Simulation summary

- Fe2Co3Ga in P-3m1: RPBE (remark: on (10−14)) C_dl (RPBE) 18.4 μF/cm², E_pzc from RPBE -0.18 V
- NdBiOS2 in P4/nmm: HSE06 hybrid DFT (remark: 4f levels left out) calculated band gap E_g 1.19 eV
- HgBiP in P3m1, (11-20) surface: r²SCAN+rVV10 vacuum work function 4.23 eV
- La2RhSi3 in P6/mmm: r2SCAN meta-GGA γ (most stable face and termination) 0.99 J/m²
- NbNiOs in P63/mmc: r2SCAN meta-GGA bulk modulus B_0 284 GPa
- PtZnGe in F-43m, (111) facet: RPBE (remark: on the Ge side of (111), next to Ge, at a higher saddle than the lowest, with the bond at 1.45 Å) DFT-RPBE transition state energy for dissociative chemisorption of O2 -0.26 eV
- Rb2MgGeTe4 in I-42m: r2SCAN meta-GGA average volume per atom 35.9 Å3/atom
- PbAl2Ge2O8 in P-3: HSE06 hybrid DFT calculated band gap E_g 5.17 eV
- BiAuCl6 in P-1: r²SCAN+rVV10 E_form -0.88 eV/atom
- LiCu2 in Fd-3m: r²SCAN+rVV10 net magnetization 0.00 μB/atom
- PrPa15N16 in Im-3m: DFT (PBEsol) shear modulus 97 GPa, E-modulus 256 GPa
- Al2CS in I-42d: r²SCAN+rVV10 theoretical density 2.69 g cm⁻³, E_hull (compound itself excluded from the hull) -24 meV per atom, cohesive energy (E_coh) 5.29 eV/atom